Calculated properties

1. F-terminated Si(100)-(2×1), one F per dimer atom, etch step F(g) → F (on its neighbour Si), with the surface's Si-Si parted (the first reaction of F• near the C-Si back bond of (*Si)2CF2; once the site has reacted with 1 F2; C in place of the reacting Si atom), lateral cell area of 1.18 nm²: RPBE//r2SCAN+rVV10 (remark: r2SCAN+rVV10 missed its lab check on barriers; a barrierless path may exist; a lower path may exist; another bond may react more easily; its electronic state is in doubt; semilocal DFT tends to lower or remove radicals' barriers; the etchant has already bound at the start; the path was followed in a higher electronic state; the saddle covers only part of the step; the saddle may be that of another motion) reverse reaction barrier 0.38 eV
2. Si4O5N2 on Si(001), Si dangling bond (backed by three Si, a model of the Pb1 centre) near the interface, 1.0 Å into the Si from interface 2, total charge 0, reaction: Si-F → bare Si + F in a nearby bond: HSE (remark: one path at one site in one model; the bonds that change differ from those named; may include a change elsewhere in the stack; the end is hardly a minimum; the products have a lower arrangement; not checked against measurements) E$_a$,rev 0.03 eV, energy of reaction (final minus initial state) 2.40 eV
3. clean NiO(100) surface, ligand transfer O* + SOCl2 → O-SOCl* + Cl*, which hands Cl to a top Ni atom (originally bonded to 5 O), lateral cell area of 1.38 nm²: HSE06-D3(BJ)//r2SCAN+rVV10 (remark: not checked against measurements; a higher saddle may lie on the way; the saddle covers only a later part of the step; the saddle covers only part of the step; the saddle may be that of another motion) reverse reaction barrier 0.12 eV
4. Si DB backed by three C atoms near the 4H-SiC(11$\bar{2}$0)/SiO$_2$ interface, 0.8 Å into the 4H-SiC from interface 1, total charge 0, reaction: Si-H + H′2 → Si-H′ + HH′: r2SCAN+rVV10 (remark: one path at one site in one model; an end point may not be fully relaxed; the path dips below its end; the products have a lower arrangement; the same calculation in HSE06 missed its lab check) E$_a$,rev 2.51 eV, energy of reaction (final minus initial state) 0.15 eV
5. an N vacancy near the interface of SiO2 on the polar faces of Al0.25Ga0.75N, 5.9 Å into the Al0.25Ga0.75N from interface 2, the N face, (000-1), of Al0.25Ga0.75N against SiO2, total charge +2, reaction: H in the N vacancy → the vacancy + H on a nearby anion: HSE (remark: one path at one site in one model; the products have a lower arrangement; not checked against measurements) E$_a$,rev 0.82 eV, energy of reaction (final minus initial state) 1.57 eV
6. an O vacancy near the interface of amorphous Hf0.5Zr0.5O2 on amorphous SiO2, 1.9 Å into the amorphous Hf0.5Zr0.5O2 from interface 1, total charge +1, reaction: H in the O vacancy → the vacancy + H on a nearby anion: HISS (remark: one path at one site in one model; the products have a lower arrangement; not checked against measurements) E$_a$,rev 0.58 eV, energy of reaction (final minus initial state) 2.47 eV
7. α-cristobalite SiO2(101) with 4.9 single silanols per nm², reaction In-O-H* + InMe3 → In-O-InMe2* + CH4 (next cycle's ligand exchange; following O-H* + InMe3 → O-InMe2* + CH4 and then O-InMe2* + H2O → O-InMe(OH)* + CH4 and then O-InMe(OH)* + H2O → O-In(OH)2* + CH4; the grafted In is bonded to one O and one OH of the surface), 1.63 nm² cell: rev-vdW-DF2//r2SCAN+rVV10 (remark: r2SCAN+rVV10 missed its lab check on barriers; other bonds change too; the reference surface relaxed to a lower form; the starting fragment isn't quite the equation's) transition-state energy relative to the adsorbed products 1.95 eV
8. an O vacancy near the interface of monoclinic HfO2(001) on amorphous SiO2, 6.0 Å into the amorphous SiO2 from interface 1, total charge 0, reaction: Si-Si + HCl → Si-Cl + H-Si: HSE (remark: one path at one site in one model; not checked against measurements) E$_a$,rev 1.95 eV